the magnesium molybdenum sulfide MgMoS4 in P-42m was studied in G₀W₀@r²SCAN, where its calculated electronic energy gap Eg in the G0W0 approximation equals 1.84 eV. Within G₀W₀@r²SCAN, LiO2Sb in C2/c is found to have a calculated electronic energy gap Eg in the G0W0 approximation of 3.58 eV. Within G₀W₀@r²SCAN, R-Nb2O5 is found to have a calculated electronic energy gap Eg in the G0W0 approximation of 3.93 eV. Measurements on Nb2O5 (amorphous) find a band gap of 3.4 eV. Within G₀W₀@r²SCAN, MgHgS2 in P-4m2 is found to have a calculated electronic energy gap Eg in the G0W0 approximation of 1.68 eV. Within G₀W₀@r²SCAN, the cesium yttrium oxide CsYO2 in P6_3/mmc is found to have a calculated electronic energy gap Eg in the G0W0 approximation of 4.96 eV. Within G₀W₀@r²SCAN, the bismuth scandium oxide BiScO4 in Cmmm is found to have a calculated electronic energy gap Eg in the G0W0 approximation of 1.99 eV. the tantalum molybdenum rhenium oxide Ta4Mo2Re2O23 in R32 was studied in G₀W₀@r²SCAN, where its calculated electronic energy gap Eg in the G0W0 approximation equals 2.31 eV. Within G₀W₀@r²SCAN, Th3HfO8 in Pm-3m is found to have a calculated electronic energy gap Eg in the G0W0 approximation of 4.88 eV. the scandium aluminum oxide Sc3AlO6 in R-3 was studied in G₀W₀@r²SCAN, where its calculated electronic energy gap Eg in the G0W0 approximation equals 7.29 eV. CsMgSScSe2 in P2/m was studied in G₀W₀@r²SCAN, where its calculated electronic energy gap Eg in the G0W0 approximation equals 2.71 eV. Within G₀W₀@r²SCAN, HgTiTeO6 in P312 is found to have a calculated electronic energy gap Eg in the G0W0 approximation of 3.06 eV. Within G₀W₀@r²SCAN, ordered Sn0.5Si0.5OF2 in P-1 is found to have a calculated electronic energy gap Eg in the G0W0 approximation of 7.00 eV. Within G₀W₀@r²SCAN, ordered In0.5GaAl0.5O3 in Pna2_1 is found to have a calculated electronic energy gap Eg in the G0W0 approximation of 4.98 eV. PtBr2F2 in Pmna was studied in G₀W₀@r²SCAN, where its calculated electronic energy gap Eg in the G0W0 approximation equals 1.86 eV. Within G₀W₀@r²SCAN, pyrochlore Ho2O7Sn2 (remark: 4f levels left out) is found to have a calculated electronic energy gap Eg in the G0W0 approximation of 5.20 eV. the bismuth titanium oxide Bi2Ti4O11 in C2/c was studied in G₀W₀@r²SCAN, where its calculated electronic energy gap Eg in the G0W0 approximation equals 3.83 eV. Measurements on it find an optical gap of 3.24 eV (monoclinic, powder, UV-Vis diffuse reflectance).